Calculated properties

Q: What does r2SCAN give for cubic Sc2Zr2OsPt3 [Pn-3m]?
A: The volume is 17.9 Å³ per atom.